Simulation summary

compound & space group & case & theory & result \\
\hline
B2 MgO & - & under an applied pressure of 12 GPa & LMBJ & hole mass (harmonic mean over directions) 1.181 m_e \\
Cs$_3$K$_2$AuBi$_2$ & R$\bar{3}$m & +5.4% shear, axes [0001] and [11$\bar{2}$0] & DFT-r2SCAN & hole mass (harmonic mean over directions) 0.898 m_e; energy relative to the unstrained cell 1.964 meV/atom; shear stress 0.267 GPa \\
Pt2Pd3Cu & P4/mmm & +1.6% uniaxial strain along [100], other dimensions held & DFT-HSE06 & density of states within about 0.2 eV of the Fermi level 0.930 states/eV per atom \\
Ca2HfBiO6 & R3 & +3% uniaxial strain along [1-100] & DFT-PBEsol & density of states within about 0.2 eV of the Fermi level 0.381 states/eV per atom; energy relative to the unstrained cell 6.223 meV/atom; uniaxial stress, positive in tension 4.943 GPa \\
MgNiSn2O6 & R3 & no spin & DFT-r2SCAN & lattice constant a 5.252 Å; lattice constant c 14.03 Å; density 6.189 g/cm³; mean distance to the nearest neighbour 2.040 Å \\
Hf$_6$NiPt & Pm$\bar{3}$ & - & DFT-HSE06 & density of states within about 0.2 eV of the Fermi level 0.842 states/eV per atom \\
Fe$_5$Al & C2/m & FM state & DFT-PBEsol & formation energy -0.12 eV/atom \\
Co8Ru & I4/mmm & - & DFT-HSE06 & magnetic moment 1.93 μB/atom \\